{"formula": "Cs₃Ag₂Cl₂Br₃", "sg": "#139", "case": "+2% axial strain along [110] at fixed cross-section", "xc": "r2SCAN", "remark": "without LO-TO splitting", "highest zone-center phonon [cm-1]": 190}
{"formula": "Ti2NbV2Fe", "sg": "C2/m", "xc": "r2SCAN", "density of states within about 0.4 eV of the Fermi level [states/eV per atom]": 0.923, "highest zone-centre vibration of the computed cell [cm⁻¹]": 378.9, "energy of mixing from Ti2V3Fe and Ti2Nb3Fe in the R-3m structure [meV/atom]": 27.70}
{"formula": "Al5AsSb4", "sg": "I-4m2", "xc": "r2SCAN", "remark": "doubtful: two programs disagree under PBEsol", "lattice constant c [Å]": 30.36}
{"formula": "Ba₂Ca₂ZnCdS₆", "sg": "#38", "xc": "PBEsol", "static dielectric constant": 13}
{"formula": "CoPt5Fe2", "sg": "I4/mmm", "xc": "HSEsol", "density of states within about 0.2 eV of the Fermi level [states/eV per atom]": 0.268, "spin polarisation near the Fermi level [%]": -3.60, "largest spin moment on one atom [μB]": 3.701}
{"formula": "YGa₄AlN₆", "sg": "#156", "xc": "r2SCAN", "remark": "without LO-TO splitting", "highest zone-center phonon [cm-1]": 780}
{"formula": "Ga₂STe₂", "sg": "#44", "case": "under 2 GPa pressure", "xc": "r2SCAN", "longest distance from Te to its first shell of neighbours [Å]": 2.645, "change in volume [%]": -6.466}
{"formula": "Al₄NP₂As", "sg": "#6", "xc": "HSE06", "volume [Å³/atom]": 18}
{"formula": "Zn₃Pb₃Se₅Te", "sg": "#156", "case": "in the Zn₃Hg₃Se₅Te lattice", "xc": "r2SCAN+SOC", "computed smallest direct gap [eV]": 0.928}
{"formula": "Lu5In", "sg": "P4/mmm", "case": "on the lattice of Y5In", "xc": "SevenNet-0 (machine-learned potential)", "lowest optical phonon at the zone centre (negative if imaginary) [cm⁻¹]": 19.15}
{"formula": "BeZnTe₂", "sg": "#156", "case": "(0001) in-plane biaxial strain of -2.25%", "xc": "PET-OMat-S (machine-learned potential)", "energy relative to the unstrained cell [meV/atom]": 9.333, "mean in-plane stress, positive in tension [GPa]": -2.620}
{"formula": "Ag3BiTe4", "sg": "C2/m", "xc": "PET-OMAD-S (machine-learned potential)", "volume [Å³/atom]": 26}